At the r2SCAN+rVV10 level, a rearranged form of hydroxylated hexagonal La2O3(0001), with OH, after replacing 0.8 OH per nm² by F (1.20 nm² cell) (remark: from a provisional projection) shows a mean F-La ICOHP (added F bonded to 3 La) of -2.60 eV and a mean F-La bond order ICOBI (added F bonded to 3 La) of 0.29.
According to r2SCAN with HSE06 band edges, C in an interstitial position in polar orthorhombic ZrO2 (in the growth that favours it most, with chemical potentials relative to the elements of 0 eV for C) (remark: a lower state may be missing; not checked against measurements) has a formation energy with Fermi level at valence band top (charge -2) of 12.85 eV and a formation energy with Fermi level in mid gap of 4.91 eV.
According to hybrid DFT (HSE06), polar orthorhombic (Pca21) ZrO2 with V on 12.5% of the cation sites and N on 6.25% of the anion sites (stress-free, one quasi-random Zr28V4O60N4 cell, single domain, axis 1 the long one and 3 along the polarization as counted from fluorite) (remark: not checked against measurements; the polar phase is strongly distorted; a more distorted form of the stress-free polar phase is lower) has an elastic constant C11 of 243 GPa, an elastic constant C22 of 371 GPa, an elastic constant C33 of 352 GPa, an elastic constant C23 of 134 GPa, an elastic constant C13 of 67 GPa and an elastic constant C12 of 114 GPa.
At the DFT (r2SCAN) level, the complex formed by a native C interstitial and a B atom occupying a Si lattice site in 4H-SiC [P63mc] (4H polytype, charge +1, on the Si site with 4 C at 1.88 to 1.89 Å) (remark: such values missed their lab check) shows an initial-state C 1s binding-energy shift from the perfect crystal (one atom 0.7 Å from the defect's centre) of 2.83 eV, an initial-state C 1s binding-energy shift from the perfect crystal (one atom 1.8 Å from the defect's centre) of 1.60 eV, an initial-state C 1s binding-energy shift from the perfect crystal (mean over 2 atoms 1.9 Å from the defect's centre, the lower in value of 2 sorts there) of 0.62 eV, an initial-state C 1s binding-energy shift from the perfect crystal (one atom 1.9 Å from the defect's centre, the higher in value of 2 sorts there) of 1.58 eV, an initial-state C 1s binding-energy shift from the perfect crystal (one atom 3.1 Å from the defect's centre) of 0.42 eV and an initial-state C 1s binding-energy shift from the perfect crystal (one atom 3.7 Å from the defect's centre) of 0.26 eV.